Q: What does HSE06 give for Si_Hf in a stack of (010)-oriented m-HfO2 between (001)-oriented TiN electrodes with an O excess of 3.7 nm⁻² (monoclinic HfO2 region, 3.6 Å away from the last atomic plane of the electrode at interface 1, bonded to 6×O, 9.4×10¹³ cm⁻²) (remark: one site in one model; includes a wider rearrangement of the stack; only its sign was checked against measurements)?
A: The shift of the electron barrier (positive if the effective work function rises) is -0.08 eV.

Task: estimate the PBEsol on r²SCAN+rVV10 geometries result for the short-circuited WN(0001)/Pca2_1-HfO2(001)/WN(0001) heterostructure with each electrode terminated by its W plane (sharp-interface monodomain model, 8 cation planes, WN (NiAs prototype) strained to the film's in-plane cell, cubic fluorite reference for P) (remark: the same calculation in HSE06 missed its lab check; the electrode is strained by up to 6.7%).
Answer: electron barrier (interface that the polarization points away from) 1.39 eV, electron barrier (interface that the polarization points toward) 1.77 eV, hole barrier (interface that the polarization points away from) 3.01 eV and hole barrier (interface that the polarization points toward) 2.62 eV

Q: What does RPBE give for the Cu adatom on Al-terminated θ-CuAl2(110) (most stable of the surface-atom displacements tried in the original surface cell) (remark: the same calculation in r2SCAN missed its lab check on pure metals' adatoms)?
A: The migration barrier (along [1-11]) is 0.49 eV, the activation energy of diffusion, formation plus migration (along [1-11], stoichiometric crystal at 300 °C) is 0.78 eV, the migration barrier (across [1-11]) is 0.59 eV, the activation energy of diffusion, formation plus migration (across [1-11], stoichiometric crystal at 300 °C) is 0.87 eV and the migration barrier counted from the lowest metastable state on its path (across [1-11]) is 0.59 eV.

Task: estimate the scalar-relativistic Hartree-Fock result for an isolated pair of neutral Ar and K atoms (lowest electronic state found, classical scattering by the repulsive part of the potential, by centre-of-mass energy) (remark: not checked against measurements).
Answer: momentum-transfer cross section (at 100 eV) 3.95 Å², momentum-transfer cross section (at 300 eV) 2.11 Å², momentum-transfer cross section (at 1000 eV) 0.925 Å² and momentum-transfer cross section (at 3000 eV) 0.396 Å²

Q: What does PBEsol ΔSCF on r²SCAN+rVV10 geometries give for a C atom (bonded to 2 H, N and C, and to Hf of the surface) of intact adsorbed Hf(NEtMe)4 on bare monoclinic HfO2(-111) (coverage 0.76 per nm²) (remark: not checked against measurements)?
A: The core-level C 1s binding-energy shift (relative to C bonded to 2 H, N and C in gaseous Hf(NEtMe)4) is 0.01 eV.

Task: estimate the ωB97X-D3(BJ) result for an intermediate in the gas-phase ligand metathesis CoCl2 + BH3 → CoHCl + BH2Cl (quartet, with both the old and the new bonds).
Answer: entropy at 298 K and 1 bar relative to the separated reactants -128.1 J/(mol K), Co-B distance (additional bond between the two reactants) 2.05 Å, Co-B Mayer bond order (additional bond between the two reactants) 0.43, Co-H distance (additional bond between the two reactants) 1.85 Å, Co-H Mayer bond order (additional bond between the two reactants) 0.27 and total Hirshfeld charge on the first reactant's atoms 0.10 e

Q: What does LAK on r²SCAN geometries give for β-Ga2O3 (C2/m) with Br on 5.56% of the O sites (3.2×10²¹ cm⁻³) (periodic array of neutral dopants, site beside 3 Ga (1 of them tetrahedral), at the undoped r2SCAN lattice, no spin-orbit coupling) (remark: not checked against measurements; forms that distort the whole host were lower)?
A: The Fermi level above the conduction band edge (undoped host with as many electrons in jellium) is 1.889 eV.

Q: What does rev-vdW-DF2 on r²SCAN+rVV10 geometries give for the reaction B-O + HCl → B-Cl + H-O of one molecule with one B-O bond in borophosphosilicate glass (BPSG) with 3 B and 2 P atoms per 14 Si atoms (Si28B6P4O75 cell) (attack on B in one BO3 unit, breaking a representative 1.38 Å bond to the O that bridges 1 B and 1 P at 142°) (remark: the same calculation in r2SCAN+rVV10 missed its lab check on reaction energies; the glass is a bond-switching model)?
A: The reaction energy (from the free gas and the empty glass, negative if favourable) is 0.63 eV.

Q: What does HSE06 give for substitutional gallium on the germanium site in hexagonal GeO2 (remark: not checked against measurements)?
A: The emission width at 300 K (electron capture at charge 0) is 0.75 eV.

Q: What does HSE06 give for a hydrogen–carbon defect pair (H_i–C_N) in β-Si3N4 (ground-state configuration in each charge state) (remark: the pair may not be bound; not checked against measurements)?
A: The lowest principal value of the elastic dipole (positive if it expands the crystal) (charge -2, Fermi level at the valence band top) is 7.2 eV, the middle principal value of the elastic dipole (positive if it expands the crystal) (charge -2, Fermi level at the valence band top) is 11.1 eV and the highest principal value of the elastic dipole (positive if it expands the crystal) (charge -2, Fermi level at the valence band top) is 19.4 eV.

Task: estimate the PBEsol result for MgCu4In in F-43m, #216 (remark: not checked against measurements).
Answer: ballistic conductance per area (across the (001) plane) 0.845 ×10¹⁵ S/m², ballistic conductance per area (across the (110) plane) 0.890 ×10¹⁵ S/m², ballistic conductance per area (across the (111) plane) 0.851 ×10¹⁵ S/m² and ballistic conductance per area (mean over all planes) 0.871 ×10¹⁵ S/m²

Q: What does r²SCAN on r²SCAN+rVV10 geometries give for an N atom (in a molecule with no bond to the surface; bonded to 2 C and Si) of intact adsorbed SiH(NMe2)3 on SiO2 (amorphous, 4.1 surface OH per nm²) (0.69 nm⁻² coverage) (remark: one small patch, and a learned potential made the glass; the surface is metastable, as it has a lower form)?
A: The Bader charge of N (ground state) is -1.61 e, the Bader charge of N (with the core hole, counting its charge) is -1.34 e and the adsorbate's gain of Bader electrons with the core hole (which overstates the charge transfer) is 0.06.